First-principles data

We ran DFT (PBEsol) on chromium-doped zinc blende GaN, 25 at.% on the cation sublattice (0 GPa, Ga36Cr12N48 quasirandom supercell, single configuration) (remark: not checked against measurements; a structure has almost no gap, so the k-mesh may be too coarse) and found that its energy relative to the wurtzite phase is -16.5 meV per formula unit. We ran hybrid DFT (HSE06) on a tantalum dopant on an indium site in zinc-blende InP (F-43m) (spin state with total moment 1 μB for defect charge +1 and 2 μB for defect charge 0) (remark: from an extrapolated curve; such barriers missed their lab check, and real ones can be far lower) and found that its classical capture barrier from the configuration-coordinate curves (hole capture at charge 0) is 1.41 eV. We ran optB88-vdW on rev-vdW-DF2 geometries on an ordered monolayer of the carboxylic acid C12H24O3 (R-COOH → RCOO* + ½ H2, R = 11-hydroxyundecyl) on bare Pt(111) substrate (5 × 10¹⁴ molecules/cm², 1 per cell) (remark: this kind of calculation missed its lab check; such changes were mostly too negative; noisy by about 0.05 eV) and found that its change in work function on coating is -2.86 eV. We ran DFT (r2SCAN) on an O atom (bonded to 2 In and 1 Ga; to 2 In and 2 Ga without the defect; 3.29 Å from the defect) at interstitial H (charge -1; as a hydroxyl; nearest metals Ga at 2.4 Å, In at 2.7 Å, In at 2.8 Å, Ga at 2.8 Å and In at 3.0 Å) in amorphous InGaO_x (In/Ga = 2/1) (remark: such values missed their lab check; a learned potential made the glass; it may ionize in a larger cell; metals trap two of the electrons, and in HSE06 such forms are almost never as stable as charge +1) and found that its quadrupole coupling C_Q of ¹⁷O is 6.25 MHz and its field-gradient asymmetry η is 0.31. When the hydrogen–germanium complex (H_{i}–Ge_{La}) in hexagonal La2O3 (charge +1, spin 1/2, about Cs symmetry, nucleus: La with 7 O at 2.34 to 2.68 Å, 3.46 Å from the atom with the most spin, mean of 2 alike) is calculated with PBEsol on HSE06 geometries (remark: this charge is never the stable one), the net spin on the atom (in its Voronoi cell) is 0.008 electrons. When the etch step (*N)2(*NH)Si(OH) + HF(g) + NH3(g) → (*N)(*NH)SiF(OH) + *NH + NH3(g) (HF breaking the Si-N back bond (to *N), with NH3 as the proton's relay) on β-Si3N4(0001) surface with 6.0 OH groups and 6.0 NH groups per nm² (simulation cell of 1.50 nm²) is calculated with r2SCAN+rVV10 (remark: this method missed its lab check on barriers; a higher saddle may lie on the way; the saddle covers only a later part of the step; the saddle covers only part of the step; the surface is metastable, as it has a lower form), the reverse barrier (from the adsorbed products) is 0.39 eV. When monoclinic (P21/c) Hf0.5Zr0.5O2 with Er on 6.25% of the cation sites and compensating vacancies on 1.56% of the O sites (clamped to the polar phase's (001) plane at 0% biaxial strain, in its own lowest orientation, one quasi-random Hf15Zr15Er2O63 cell) is calculated with HSE06 on r2SCAN+rVV10 geometries (remark: not checked against measurements; 4f levels left out), the highest filled level relative to the polar Pca21 film's (aligned at the anions) is -0.06 eV and the lowest empty level relative to the polar Pca21 film's (aligned at the anions) is 0.31 eV. We ran DFT (r2SCAN) on a sulfur dopant on a silicon site in 4H-SiC (4H polytype, charge 0, Cs symmetry, local vibrational mode: the 2nd highest of 4 found about its light atoms, mostly of atoms other than the defect's S, in a phonon gap) and found that its share of the mode's kinetic energy (on a C 1.81 Å from the defect's S, the higher in share of 2 such) is 0.36, its share of the mode's kinetic energy (on a C 1.81 Å from the defect's S, the lower in share of 2 such) is 0.30 and its share of the mode's kinetic energy (on the defect's S) is 0.09. We ran harmonic transition-state theory on RPBE//rev-vdW-DF2 on cyclo[CCHCHCHCH]* + * → cyclo[CCCHCHCH]* + H* over Rh(100) and found that its log10 of the forward rate constant in s⁻¹ (200 °C) is 7.8, its log10 of the forward rate constant in s⁻¹ (300 °C) is 8.8, its log10 of the forward rate constant in s⁻¹ (400 °C) is 9.4 and its log10 of the backward rate constant in s⁻¹ (300 °C, per site at unit coverages) is 8.6. When Al(dmap)Cl2 adsorbed on Al-terminated Ni2Al3(10-11) (dmap: 1-dimethylamino-2-propoxide) is calculated with optB88-vdW//rev-vdW-DF2 (remark: the same calculation in rev-vdW-DF2 missed its lab check on binding energies), the harmonic free energy of adsorption at 10 Pa (200 °C) is -0.78 eV, the harmonic free energy of adsorption at 10 Pa (300 °C) is -0.50 eV and the harmonic free energy of adsorption at 10 Pa (400 °C) is -0.22 eV. When a C atom (in C3CoO3; bonded to O and Co, and to Si and Ti of the surface) of reacted Co(CO)3(NO) (split into C3CoO3 (on Si and Ti), N (on Si and Ti) and O (on Si and Ti)) on bare (001) surface of C54-TiSi2 (0.64 nm⁻² coverage) is calculated with RPBE ΔSCF on r2SCAN+rVV10 geometries (remark: not checked against measurements; the thin slab distorts; the surface is metastable, as it has a lower form; other products may be lower), the core-level C 1s binding-energy shift (relative to C bonded to O and Co in gaseous Co(CO)3(NO), after adding the adsorbate-free surface's work function) is -4.45 eV. When the etch step (*Ge)GeCl3 + H(g) → *Ge• + GeHCl3(g) (H• breaking the last Ge-Ge back bond) on Ge(111):H with one H per top Ge (surface area of 1.25 nm² per cell) is calculated with HSE06-D3(BJ)//r2SCAN+rVV10 (remark: this method missed its lab check on barriers; its electronic state is in doubt; semilocal DFT tends to lower or remove radicals' barriers), the activation barrier (from the adsorbed state) is 0.41 eV, the transition-state energy (relative to the separated reactants) is 0.40 eV, the reverse barrier (from an intermediate) is 0.99 eV and the overall barrier (largest rise from any state to a later one, desorption included) is 0.48 eV. We ran DFT (r2SCAN) on cubic SrTiO3 (Pm-3m) with Mo on 12.5% of the Ti sites (2.1×10²¹ cm⁻³) (periodic array of neutral dopants, at the undoped r2SCAN lattice, no spin-orbit coupling) (remark: not checked against measurements; its carriers are neither clearly free nor bound) and found that its calculated mean energy of the majority-spin Mo d level in the gap (above the valence band edge) is 2.22 eV, its calculated bottom of the majority-spin Mo d level in the gap (above the valence band edge) is 1.73 eV, its calculated top of the majority-spin Mo d level in the gap (above the valence band edge) is 2.47 eV, its filling of the majority-spin Mo d level in the gap is 62 % and its share on Mo of the majority-spin Mo d level in the gap is 59 %. We ran rev-vdW-DF2//r2SCAN+rVV10 on the reaction Ba* + F* + SiCl4(g) → BaCl* + SiFCl3(g) at a top Ba atom (originally bonded to 7 F) on (111) surface of BaF2 (surface area of 1.48 nm² per cell) (remark: not checked against measurements) and found that its reaction energy of the ligand's uptake is -0.70 eV. When a shorted capacitor of polar (Pca21) Hf0.5Zr0.5O2 (001) between Rh(110) electrodes (8 cation planes thick, ordered alloy, fcc Rh strained to fit the film, abrupt single-domain model, polarization counted from cubic fluorite) is calculated with RPBE on r2SCAN+rVV10 geometries (remark: not checked against measurements), the out-of-plane electric field in the film (negative if it opposes the polarization) is 2.3 MV/cm. We ran PBEsol on HSE06 geometries on Au on Si's site next to interstitial Cr in diamond cubic Si (Fd-3m) (charge +1, spin 1, about C3v symmetry, nucleus: Cr with 9 Si at 2.49 to 2.77 Å and 1 Au at 2.59 Å, part of the defect and with the most spin) (remark: transition-metal guests' couplings missed their lab check; may be spin-contaminated; the orbital term is left out, and may be large) and found that its isotropic ⁵³Cr hyperfine coupling a is 27.4 MHz and its axial ⁵³Cr hyperfine coupling b (A∥ = a + 2b) is 4.99 MHz. We ran DD-PBE0 on r2SCAN geometries on amorphous HfO2 with one added K atom (EF at midgap) (remark: not checked against measurements; a learned potential made the glass) and found that its most stable charge state is 1 e. We ran DFT (r2SCAN) on a Ga atom (bonded to 4 O at 1.78 to 1.86 Å) in amorphous In-Ga-Zn oxide (In:Ga:Zn = 2:3:1) (defect-free, quenched sample 8) (remark: such values missed their lab check; a learned potential made the glass) and found that its quadrupole coupling C_Q of ⁷¹Ga is 19.4 MHz and its field-gradient asymmetry η is 0.35. When Co diffusion along the Σ13 (31-40)[0001] symmetric tilt grain boundary in hcp Ru is calculated with DFT (PBEsol) (remark: the same calculation in r2SCAN missed its lab check), the migration barrier of the pair of substitutional Co and a vacancy on Ru sites (along [0001]) is 1.71 eV, the migration barrier of the pair of substitutional Co and a vacancy on Ru sites (along [5-720]) is 2.13 eV, the migration barrier of the Co interstitial or interstitialcy (along [0001]) is 2.05 eV and the migration barrier of the Co interstitial or interstitialcy (along [5-720]) is 2.24 eV. When the niobium–calcium complex (Nb_{Zr}–Ca_{Zr}) in baddeleyite (ZrO2) (most stable configuration of each charge state) is calculated with hybrid DFT (HSE06) (remark: the supercell may bias an open shell's anisotropy; not checked against measurements), the slope of the formation energy with tensile biaxial strain in the (001) plane (charge -2, Fermi level at the valence band top) is -190 meV/% and the slope of the formation energy with tensile strain under uniaxial stress along [100] (charge -2, Fermi level at the valence band top) is -106 meV/%. We ran r2SCAN+rVV10 on the band of the scissor of CH2 bonded to C and N (mixed with the antisymmetric deformation of CH3 bonded to C; 2 modes per cell) at the reacting site after the step O-H* + SiMe3(NEt2) → O-SiMe2(NEt2)* + CH4 on α-cristobalite SiO2(101) surface with 4.9 single silanol groups per nm² (in-plane cell area of 1.6 nm²) (remark: such values missed their lab check in r2SCAN+rVV10; the product may have lower forms) and found that its harmonic wavenumber of the band's lowest mode is 1501 cm-1 and its harmonic wavenumber of the band's highest mode is 1509 cm-1. When the magnesium–fluorine complex (Mg_{Ga}–F_{N}) in wurtzite GaN (P63mc) (charge state 0, total spin 1/2, approximate point group C1) is calculated with r2SCAN on HSE06 geometries (remark: this charge is never the stable one), the net spin on all the F atoms is 0.12 electrons, the net spin on all the Ga atoms is 0.49 electrons, the net spin on all the Mg atoms is 0.03 electrons and the net spin on all the N atoms is 0.36 electrons. We ran DFT (r2SCAN) on P_As substitutional defect at a 90° Shockley partial with Ga core in GaAs (F-43m) (Burgers vector 1/6⟨112⟩, line along ⟨110⟩, glide plane (111), core structure: glide set, with the double-period reconstruction, one defect per 16.0 Å of line) (remark: this method missed its lab check in Si) and found that its binding energy to the dislocation (positive if they attract, charge 0) is 0.10 eV. We ran HSE06 on r2SCAN geometries on an H atom (of a hydroxyl; nearest O at 0.966 and 2.57 Å; its O has Ga at 1.96 Å (which has 5 O), Ga at 1.97 Å (6 O), Ga at 2.33 Å (5 O)) at interstitial H (charge -1; as a hydroxyl; nearest metals Ga at 2.5 Å, Ga at 2.6 Å, Ga at 2.9 Å, Ga at 3.2 Å and Ga at 3.2 Å) in Ga2O3 in the amorphous state (remark: such values missed their lab check, which had only other elements; a learned potential made the glass; it may ionize in a larger cell; metals trap two of the electrons) and found that its quadrupole coupling C_Q of ²H is 0.297 MHz and its field-gradient asymmetry η is 0.04.